Simulation summary

compound; symmetry; case; theory; result
MgCdTe2; R3m, #160; inner-shell 3d5/2 electrons of Te atoms; HSE; core-level-to-VBM binding energy difference 568.68 eV
macedonite (lead(II) titanate); -; inner-shell 4f electrons of Pb atoms, reference: lead, in space group 225; r²SCAN; "core-level-to-VBM binding energy difference 136.69 eV; BE shift -0.21 eV; initial-state shift -1.73 eV; screening correction to the initial-state core-level shift 1.53 eV"
La2Cu2O5; Pbam, #55; inner-shell 1s electrons of O atoms, reference: IrO2, in space group 136; r²SCAN; "core-level-to-VBM binding energy difference 528.72 eV; BE shift -1.28 eV; initial-state shift -2.07 eV; screening correction to the initial-state core-level shift 0.78 eV"
chalcopyrite cadmium germanium diphosphide; I-42d, #122; inner-shell 3d electrons of Ge atoms, reference: germanium, in space group 227; r²SCAN; "core-level-to-VBM binding energy difference 29.67 eV; BE shift 0.31 eV; initial-state shift 0.17 eV; screening correction to the initial-state core-level shift 0.14 eV"
InAl2N3; Cmc21; In 3d5/2 core level; HSE; core-level-to-VBM binding energy difference 439.78 eV
zinc monoselenide (ZnSe); -; inner-shell 2p electrons of Zn atoms, reference: zinc, in space group 194; r²SCAN; "core-level-to-VBM binding energy difference 1021.18 eV; BE shift -0.62 eV; initial-state shift -1.74 eV; screening correction to the initial-state core-level shift 1.12 eV"
ZrTiO4; P2/c; O 1s core level, reference: IrO2, in space group 136; r²SCAN; "core-level-to-VBM binding energy difference 527.70 eV; BE shift -2.30 eV; initial-state shift -3.56 eV; screening correction to the initial-state core-level shift 1.26 eV"
alpha-zinc pyrovanadate; -; inner-shell 2p electrons of Zn atoms, reference: zinc, in space group 194; r²SCAN; "core-level-to-VBM binding energy difference 1019.38 eV; BE shift -2.42 eV; initial-state shift -4.32 eV; screening correction to the initial-state core-level shift 1.89 eV"
high-temperature hexagonal barium aluminum oxide; -; inner-shell 2p3/2 electrons of Al atoms; HSE; core-level-to-VBM binding energy difference 70.25 eV
2H-molybdenum(IV) telluride; -; inner-shell 3d electrons of Te atoms, reference: NiTe2, in space group 164; r²SCAN; "core-level-to-VBM binding energy difference 572.47 eV; BE shift -0.15 eV; initial-state shift -0.80 eV; screening correction to the initial-state core-level shift 0.65 eV"
bismuthinite (Bi2S3); Pnma; S 2p core level, reference: 2H-TaS2, in space group 194; r²SCAN; "core-level-to-VBM binding energy difference 160.12 eV; BE shift -0.69 eV; initial-state shift -0.65 eV; screening correction to the initial-state core-level shift -0.04 eV"
Hf2Pd2AlSb; I-42d, #122; inner-shell 3d electrons of Pd atoms, reference: palladium, in space group 225; r²SCAN; "core-level-to-VBM binding energy difference 337.48 eV; BE shift 2.40 eV; initial-state shift 1.48 eV; screening correction to the initial-state core-level shift 0.92 eV"
rhombohedral diindium trioxide; -; inner-shell 3d electrons of In atoms, reference: indium, in space group 139; r²SCAN; "core-level-to-VBM binding energy difference 442.25 eV; BE shift -1.65 eV; initial-state shift -3.32 eV; screening correction to the initial-state core-level shift 1.67 eV"
pyrochlore scandium pyrosilicate; Fd-3m, #227; inner-shell 2p3/2 electrons of Sc atoms; HSE; core-level-to-VBM binding energy difference 398.73 eV
Hf3TiO8; I-42m, #121; inner-shell 1s electrons of O atoms, reference: IrO2, in space group 136; r²SCAN; "core-level-to-VBM binding energy difference 527.89 eV; BE shift -2.11 eV; initial-state shift -3.61 eV; screening correction to the initial-state core-level shift 1.50 eV"
Ga3BN4; Cm; Ga 2p core level, reference: gallium, in space group 64; r²SCAN; "core-level-to-VBM binding energy difference 1115.84 eV; BE shift -0.56 eV; initial-state shift -2.00 eV; screening correction to the initial-state core-level shift 1.44 eV"